formula, symmetry, system, theory, remark, result
YCu₃Al₂, P6/mmm, "neutral yttrium-on-aluminum antisite (Y_Al), 54-atom simulation cell, with respect to the elemental phases", PET-OMat-S (machine-learned potential), -, formation energy 1.77 eV
PtAu₈Ag₆, R3̄, "neutral silver-on-gold antisite (Ag_Au) (next to 6 Ag and 7 Au), 30-atom simulation cell, with respect to the elemental phases", GGA-PBEsol, -, formation energy 0.03 eV
ScPtCu, I4mm, "(100) surface, 8.4 Å film", LDA, doubtful: it includes the strain energy of another functional's geometry, surface energy 1.99 J/m²
V₂IrRh₅, Amm2, -, r2SCAN+rVV10, doubtful: it includes the strain energy of another functional's geometry, formation energy -0.45 eV per atom
BaAuSbTe₃(010) surface, P2₁/m, 8.9 Å thick film, r²SCAN, -, electron affinity 3.57 eV
RhSn₄(101) surface, P4/nbm, 8.5 Å thick film, HSE12, -, work function 4.50 eV
Sc₃Cu₄Sn₂, P31m, "iron atom occupying a copper lattice site (Fe_Cu) (9-fold site), on 1 of 12 sublattice sites", HSE, -, density of states within about 0.4 eV of the Fermi level 0.438 states/eV per atom; spin polarisation near the Fermi level -0.05 %; net spin moment of the cell 2.63 μB; largest spin moment on one atom 2.988 μB
ordered Ga₀.₅Al₀.₅Sb, Pca2₁, -, GGA-PBEsol, -, bulk modulus 52 GPa
Y₂Pt(001) surface, Pnma, 17.4 Å thick film, r²SCAN, -, work function 2.82 eV
Ru₂CuAl₃, P4/nmm, -, LDA, -, density of states within about 0.4 eV of the Fermi level 0.337 states/eV per atom
HfZrTa₂Se₈, C2/m, -, rVV10, -, volume 24.2 Å³ per atom
In₃Ga₂AlSb₆, Pm, "arsenic atom occupying an antimony lattice site (As_Sb) (next to 1 Ga and 3 In), on 1 of 12 sublattice sites", PET-MAD-S 1.6 (machine-learned potential), -, substitution energy -0.28 eV
Sc₆AlN₇, C2/m, -, HSE, -, shortest distance between two atoms 2.136 Å
MnFePd₃Ni₃, P4mm, "zinc atom occupying a manganese lattice site (Zn_Mn), on 1 of 4 sublattice sites", r²SCAN, doubtful: it includes the strain energy of another functional's geometry, substitution energy 0.22 eV
rubidium tetracyanoborate, I4₁/a, "germanium atom occupying a boron lattice site (Ge_B), on 1 of 4 sublattice sites", r2SCAN+rVV10, -, net spin moment of the cell 1 μB
SrYCuSeTe2, Cmcm, -, GGA-PBEsol, -, volume 26.4 Å³ per atom
NaAlI4, I-4, "(100) surface, 10.7 Å film", HISS+SOC, doubtful: it includes the strain energy of another functional's geometry, surface energy 0.02 J/m²
BeP2, C2/c, "(001) surface, 11.2 Å film", HISS, -, surface energy 1.59 J/m²
TaPt, Pmma, "neutral platinum vacancy (V_Pt) (site 1 of 2), supercell size: 24 atoms", r2SCAN+SOC, -, density of states within about 0.4 eV of the Fermi level 0.550 states/eV per atom
MnGe, P6/mmm, "(10-10) surface, 7.2 Å film", GGA-PBEsol, -, net magnetic moment 0.97 μB per atom
Ti₅Sn₃, P6₃/mcm, "germanium atom occupying a tin lattice site (Ge_Sn), on 1 of 12 sublattice sites", GGA-PBEsol, -, density of states within about 0.4 eV of the Fermi level 0.901 states/eV per atom
TaSiP, P4/nmm, -, HSE, doubtful: it includes the strain energy of another functional's geometry, formation energy -0.72 eV per atom
trizinc diantimonide(100) surface, P1̄, 16.9 Å thick film, HSE, -, computed smallest direct gap 0.870 eV
cesium bromide(101̄0) surface, P6₃/mmc, 12.9 Å thick film, MS2, -, electron affinity 0.60 eV